DFT results

| Formula | Symmetry | Case | Functional | Remark | Result |
|---|---|---|---|---|---|
| ordered Sr₀.₅Ca₀.₅H₂ | - | slab cut parallel to the (010) plane, thickness t ≈ 14 Å (ordered-cell indices) | HSE06 | - | electron affinity 1.00 eV |
| O₆SnSr₂Zr | P4/mbm, No. 127 | - | vdW-DF-cx | - | electron effective mass 0.37 electron masses |
| Co₂GeLa | R3̄m, No. 166 | neutral Ge vacancy (V_{Ge}), 32 atoms/cell | LDA | - | density of states within about 0.4 eV of the Fermi level 1.018 states/eV per atom |
| CdGa₂ | P3̄m1, No. 164 | Si replacing Ga (Si_{Ga}), site fraction 1/18 | PBE | doubtful | substitution energy 0.77 eV |
| MgO | P4₂/mnm, No. 136 | neutral Mg vacancy (V_{Mg}), 32 atoms/cell | LDA | - | mean outward shift of the defect site's first shell of neighbours 0.230 Å; largest shift of a host atom 0.334 Å |
| WGeSi | I4mm | (100) surface, 4.9 Å film | PBE | - | work function 4.78 eV |
| BiCl₁₂Cs₄Nb | R3̄m, No. 166 | - | PBE | - | formation energy -1.64 eV per atom |
| ordered Ga₀.₂₅Al₀.₇₅P₀.₂₅As₀.₇₅ | R3m, No. 160 | (112̄0) face, 10.0 Å thin film | PBE | - | ionization energy 5.31 eV |